trigonal Sn₃Br₂I₄ (space group P-3m1)
functional: optB88-vdW
remark: doubtful: it includes the strain energy of another functional's geometry
formation energy: -0.94 eV/atom

tetragonal B₃N₂P (space group I-4m2)
functional: DFT (PBEsol)
formation energy: -0.59 eV/atom

monoclinic PtAg₃ (space group C2/m)
functional: r2SCAN meta-GGA
formation energy: -0.03 eV/atom

monoclinic BaPbHgO₂Br₂ (space group Cm)
functional: HSE06 hybrid DFT
formation energy: -1.53 eV/atom